Computed values

HSE06 on r2SCAN+rVV10 geometries gives a bilayer of MoSSe (S-Mo-Se from the bottom) on MoSSe (Se-Mo-S from the bottom) in AbA BcB stacking (sites lettered from the bottom, anions in capitals) (remark: not checked against measurements) a valence band maximum at the Γ point with respect to the top-surface vacuum level of -5.111 eV, a layer-resolved VBM weight (layer 1, numbered bottom to top) of 48 %, a layer-resolved VBM weight (layer 2, numbered bottom to top) of 52 %, a vacuum-aligned CBM at K (top-side vacuum reference) of -3.695 eV, a wavefunction weight on layer 1 from the bottom at the conduction band edge Ec of 100 % and a wavefunction weight on layer 2 from the bottom at the conduction band edge Ec of 0.00 %. LAK on r2SCAN geometries predicts that a Ga atom (neighbours O at 1.86, 1.95, 2.00, 2.05, 2.08 and 2.10 Å; nearest metal Zn at 2.82 Å; 4.76 Å from the defect) at an O vacancy (charge +1; the missing O was bonded to 1 In and 2 Ga; nearest metals Ga at 1.8 Å, Ga at 2.0 Å, In at 3.1 Å, Ga at 3.2 Å and Zn at 3.3 Å) in amorphous 1:4:1 indium-gallium-zinc oxide (remark: not checked against measurements; a learned potential made the glass; the isotropic part lacks core polarization; this form is never the stable one in HSE06) has a Ga-69 isotropic HFCC of 80.4 MHz, a smallest-magnitude ⁶⁹Ga A-tensor principal value of 77.9 MHz, a ⁶⁹Ga hyperfine coupling Ayy (intermediate-magnitude principal value) of 77.9 MHz and a largest-magnitude principal value of the ⁶⁹Ga hyperfine tensor of 85.3 MHz. r2SCAN-D4//ωB97X-D3(BJ) gives the gas-phase dissociative ionization e⁻ + SiMe3(NH2) → SiMe3⁺ + NH2 + 2 e⁻ (remark: not checked against measurements) a minimum energy thermochemically required for the reaction at 0 K of 10.63 eV. PBEsol ΔSCF on r2SCAN+rVV10 geometries predicts that a Cl atom (in ClH2OSi; bonded to Si; accepting an H bond from O) of the adsorbed product of the step O-SiHCl2* + H2O → O-SiHCl(OH)* + HCl (earlier: SiHCl3 binds at O-H and loses Cl as HCl) on amorphous SiO2 surface with OH at an areal density of 4.1 nm⁻² (coverage = 0.69/nm2) (remark: its lab check passed, but had no case like this; one small patch, and a learned potential made the glass; the surface is metastable, as it has a lower form; the product may have lower forms) has a Cl 2p3/2 core-electron binding energy (CEBE) from the adsorbate-free substrate's vacuum level on a scale anchored to one measured line of 205.93 eV. GGA-PBEsol gives Sn migration by the interstitial mechanism in zinc-blende InP in F-43m (path: the lowest for long-range travel, charge +2) (remark: a rival form or path lies close; the same calculation in r2SCAN missed its lab check) a lowest principal component of the activation elastic dipole tensor, transition state minus the orientation average of the ground state (positive if the crystal expands) of -6.2 eV, a middle principal value of the elastic dipole difference between the transition state and the orientational average of the ground state, positive for expansion of -4.6 eV and a max. principal value of the migration dipole tensor, transition state minus orientational average of the ground state (> 0 for expansion) of 7.5 eV. r2SCAN meta-GGA predicts that Mo in Im-3m, #229 (under [110] uniaxial tensile stress) (remark: past the first instability in r2SCAN) has a dilatation at 37.5% applied strain in tension of 21.8 %. r2SCAN+rVV10 gives a gain peak (mostly the Ge-H stretch of GeH bonded to two Ge) in the infrared difference spectrum (after less before, reacting groups only, field normal to the surface, 20 cm-1 line width) of the step H* + H* → H2(g) (with both atoms from the first of two neighbouring top atoms that aren't dimerised (GeH-H and GeH-H); each site atom also has an outer H) on hydrogen-terminated Ge(001) 2×1 surface (cell area 2.6 nm²) (remark: not checked against measurements; this method's intensities are noisy on Si and Ge, and weak ones by twofold or more; the product may have lower forms) an IR intensity gained per cell (single-line equivalent at equal height) of 12 km/mol. PBEsol + Landauer transport predicts that the W (bcc)–ZrSi2 (C49) heterojunction with (110)/(001) interface planes (bottom-to-top order, 12:3 surface-cell match, maximum strain 2.2%, 17° twist between close-packed rows of successive crystals) (remark: the same calculation in r2SCAN missed its lab check on sharp joins of pure metals; an idealized interface; may not be converged) has an AR of 3.64 fΩ m², an average electron reflection coefficient, incident from the bottom W of 79.4 %, an averaged electron reflection probability from the overlying ZrSi2 side of 53.7 % and a Landauer–Büttiker conductance per unit area of 0.1830 ×10¹⁵ S/m².